AgCu5Sn2 (space group Pm, monoclinic), (001) plane strained biaxially by -0.5%
functional: DFT-LDA
longest distance from Sn to its first shell of neighbours: 2.930 Å
strain normal to the (001) plane: 0.699 %

Sn2SSe (space group Pmm2), -1.5% uniaxial strain along [001]
functional: DFT (PBE)
longest distance from Sn to its first shell of neighbours: 3.207 Å
mean transverse strain: 0.371 %

AgCuAu2Sn2 (space group Cmcm, orthorhombic), (001) plane strained biaxially by +2.4%
functional: DFT (PBE)
longest distance from Sn to its first shell of neighbours: 3.233 Å
strain normal to the (001) plane: -2.709 %

ordered Sn0.5Si0.5O2 (space group C2, monoclinic), +1.5% [010] uniaxial strain
functional: DFT (PBE)
longest distance from Sn to its first shell of neighbours: 1.980 Å
mean transverse strain: -0.291 %